DFT results

At the r2SCAN level, vacant O site near the boundary between non-crystalline SiO₂ and non-crystalline InGaZnO₄ (model 2) (at a depth of 6.4 Å in amorphous InGaZnO₄ from interface 2, with 2 Ga, 1 In and 1 Zn nearest neighbors) (remark: one site in one model; one charge is only metastable; the glass itself may hold the carrier; includes a wider rearrangement of the stack; not converged with the cell's size; a lower structure may be missing; the same calculation in HSE06 missed its lab check) shows a +2/0 CTL referenced to the VBM of amorphous InGaZnO₄ of 2.37 eV. At the r2SCAN level, near-interface oxygen vacancy in a-Al₂O₃/a-InGaZnO₄ (a-InGaZnO₄ side of interface 2, d = 2.5 Å) (remark: one site in one model; a metastable level in HSE06; the glass itself may hold the carrier; a nearby site is lower; a lower state of another sort isn't counted; the same calculation in HSE06 missed its lab check) shows a +1/0 CTL referenced to the VBM of amorphous InGaZnO₄ of 0.54 eV.